Calculations on S₃SeZr₂ (Pm) with r2SCAN+rVV10 (remark: without LO-TO splitting) yield a top zone-centre optical mode of 323 1/cm.
With MACE-MPA-0 (machine-learned potential), we obtain for IrMnRhSn (Pmmm) (remark: not the ground state; without LO-TO splitting) a top zone-centre optical mode of 217 1/cm.
With PBEsol, we obtain for Hg₄Se₂Te₃Zn (Imm2) (remark: without LO-TO splitting) a top zone-centre optical mode of 180 1/cm.
With PBEsol, we obtain for CdH₆IrNa (F4̄3m) (at the lattice parameters of NaMgIrH₆) (remark: without LO-TO splitting) a top zone-centre optical mode of 2103 1/cm.
With SevenNet-l3i5 (machine-learned potential), we obtain for AsLa₂Ni₂Si (P6̄m2) (remark: without LO-TO splitting) a top zone-centre optical mode of 259 1/cm.
Calculations on MgY3N (Pm-3m) with r2SCAN (remark: without LO-TO splitting) yield a top zone-centre optical mode of 328 1/cm.
Calculations on AsNa₂PS₄ (P1) (uniaxial strain ε = +1% along [001]) with PBEsol (remark: without LO-TO splitting) yield a top zone-centre optical mode of 501 1/cm.
Calculations on LaNaOTe (P4/nmm) (at the lattice parameters of LaNaOSe) with PBEsol (remark: without LO-TO splitting) yield a top zone-centre optical mode of 454 1/cm.